Simulation summary

crystal  space group  case  method  remark  result
missing O atom near the interface of amorphous La2O3 with amorphous HfO2  -  2.3 Å into the amorphous La2O3 from interface 1, at a site bonded to 4 La  HISS  one site in one model; shallow levels aren't counted; includes a wider rearrangement of the stack; a lower structure may be missing  equilibrium charge state for EF = E_VBM of a-La2O3 2 e; charge state of lowest formation energy at the conduction band minimum of amorphous La2O3 -2 e
monoclinic ZrO2  P21/c  La on Zr's site, charge +2, spin 3/2, about C1 symmetry, nucleus: Zr with 7 O at 2.01 to 2.35 Å, 7.51 Å from the atom with the most spin  DD-PBE0 on HSE06 geometries  a lower, rearranged state exists  ⁹¹Zr quadrupole coupling constant CQ -43.6 MHz; site spin magnetisation (Voronoi-cell integration) -0.014 electrons
α-quartz SiO2(10-10) with 7.6 vicinal silanols per nm², after replacing 0.8 OH per nm² by Cl  -  1.31 nm² cell  r2SCAN+rVV10  -  surface-modification-induced change in vacuum level relative to the electrostatic potential at the slab center 0.07 eV
Si on C's site near the interface of SiO2 on the polar faces of 4H-SiC (model 3)  -  0.7 Å into the 4H-SiC from interface 1, the Si face, (0001), of 4H-SiC against SiO2, at a site bonded to 4 Si  HSE06 hybrid DFT  one site in one model; a metastable level; this method missed its lab check; includes rebonding  vertical charge transition level (charge +2 to +1) above the valence-band maximum of 4H-SiC 1.73 eV; reorganization energy in the final charge state, q = +2 → +1 1.64 eV; mass-weighted displacement ΔQ between charge states +2 and +1 7.5 amu^½ Å
HfO2 in the antipolar Pbca phase with Mg substituting on 3.12% of cation sites and O-site vacancies on 1.56% (compensating) plus 1.56% (uncompensated) of O sites  -  stress-free, one quasi-random Hf31MgO62 cell  r2SCAN+rVV10  not checked against measurements  energy difference from the polar Pca2_1 phase, E − E(Pca2_1) -14.3 meV per formula unit
reaction Ru(chd)(CO)3* → Ru(cyclo[CH2CHCHCHCHCH])(CO)3* + H* on Ru(10-15) precovered with 5.9 CO per nm²  -  1.69 nm² cell, chd: 1,3-cyclohexadiene  harmonic transition-state theory on RPBE//rev-vdW-DF2  an adsorbate's ring lies on the surface, and has nearly left its metal; an adsorbed state may be short-lived; the barrier may be far too high, as the path may not begin at the reactant's lowest pose  lg(k_rev/s⁻¹) at 300 °C, site-normalised, unit coverages -9.3
OsSi  Pm-3m, #221  substrate-free layer, 0.73 nm thick, parallel to the (100) plane, 5 atomic layers, both faces Si-terminated, 300 K, current along [010]  r2SCAN meta-GGA  not checked against measurements; a lower magnetic state may have been missed; magnetic here, unlike the bulk, perhaps spuriously; functionals differ widely on its moments; another spin state competes  ballistic conductance per unit width for a Fermi level shift of -0.2 eV 5.17 G₀/nm; ballistic conductance per unit width for a Fermi level shift of -0.1 eV 4.81 G₀/nm; ballistic conductance per unit width for a Fermi level shift of +0.1 eV 5.42 G₀/nm; ballistic conductance per unit width for a Fermi level shift of +0.2 eV 6.62 G₀/nm
α-Al2O3  R-3c  Mg on Al's site next to interstitial H, net spin 2 μB at charge +2 and 1 μB at charge +1  HISS  it has rearranged away from the named sites; one charge is never the lowest (negative U); such barriers missed their lab check, and real ones can be far lower  hole capture barrier Eb (classical, CCD, initial charge state q = +1) 0.06 eV; Marcus barrier for hole capture in charge state +1 0.06 eV